First-principles data

Compound, System, Functional, Remark, ⁷⁵As isotropic hfcc [MHz], ⁷⁵As anisotropic hyperfine constant b (A∥ = a + 2b) [MHz]
AsGa, "Ir_Ga center, charge 0, spin 1, about Cs symmetry, nucleus: As with 1 Ir at 2.41 Å and 3 Ga at 2.46 to 2.47 Å, 2.41 Å from the atom with the most spin", r2SCAN on HSE06 geometries, the ground state is unsure; the isotropic part lacks core polarization; in a test radical the isotropic part was over 25% off the all-electron value, 111, 17.8